Calculated properties

SnPt₃La (space group #3), Bi(Sn), 1 in every 6 substituted
functional: HSE06
density of states within about 0.4 eV of the Fermi energy: 0.344 states/eV per atom

Au3Ag2In3 (space group C2/m), Sn substituting for In (next to 4 Ag and 6 Au), 1 in 9
functional: r2SCAN
density of states within about 0.4 eV of the Fermi energy: 0.291 states/eV per atom

PtYCa₂Sr (space group #10)
functional: HISS
density of states within about 0.4 eV of the Fermi energy: 0.662 states/eV per atom

Al₆CoGe₂ (space group #157), Al(Ge)⁰, 27-atom supercell
functional: HSE06
density of states within about 0.4 eV of the Fermi energy: 0.195 states/eV per atom

NbTa₂Hf₃C₆ (space group #156), vanadium-for-Ta substitution (site 1 of 2), 1 in every 6 substituted
functional: r2SCAN+SOC
density of states within about 0.4 eV of the Fermi energy: 0.252 states/eV per atom

TaSi2 (space group I4/mmm)
functional: LDA
density of states within about 0.4 eV of the Fermi energy: 0.287 states/eV per atom

ZrTiZn4 (space group F-43m), neutral Ti-on-Zr antisite, 24-atom cell
functional: PBEsol
density of states within about 0.4 eV of the Fermi energy: 0.714 states/eV per atom
spin polarisation of the electronic states near the Fermi level: -17.01 %
total magnetic moment per cell: 8.3 Bohr magnetons
maximum atom-resolved spin moment: 1.066 Bohr magnetons

GaIn₄Mg₂ (space group #1)
functional: r2SCAN+rVV10
density of states within about 0.4 eV of the Fermi energy: 0.383 states/eV per atom